When C5H3ClN2O2 (space group #14) is calculated with r2SCAN+rVV10 shifted to the HSE06 gap, the direct absorption edge (α = 1 μm⁻¹) is 3.63 eV, the calculated onset energy in excess of the band gap Eg is 0.00 eV, the direct absorption edge (α = 10 μm⁻¹) is 3.86 eV, the optical absorption coefficient for vertical transitions at a wavelength of 589 nm is 0.00 per μm and the ideal PCE at 0.5 μm absorber thickness (direct transitions only) is 0.8 %.
When Li7VN4 (space group P42/nmc) is calculated with r2SCAN shifted to the HSE06 gap, the refractive index in the long-wavelength limit is 2.19, the optical dielectric constant is 4.82, the refractive index at 589 nm is 2.29, the long-wavelength Δn is 0.043, the birefringence value (Δn) at λ = 589 nm is 0.051 and the Vd is 18.
When PbV(OH)2F3 (space group #2) is calculated with r2SCAN+U+rVV10, the mean atoms-in-molecules (AIM) charge on Pb is 1.57 e, the mean atoms-in-molecules (AIM) charge on V is 2.04 e, the mean atoms-in-molecules (AIM) charge on O is -1.29 e, the mean atoms-in-molecules (AIM) charge on H is 0.65 e and the mean atoms-in-molecules (AIM) charge on F is -0.78 e.
We ran DFT-r2SCAN on ZrIr5P (space group #123) and found that its CIE 1976 lightness is 74, its a* is 3, its CIE 1976 b* coordinate is -7 and its CIELAB chroma is 7.